Calculated properties

According to HSE06, LiNbOsSi (space group F-43m) has a formation energy of -0.61 eV/atom.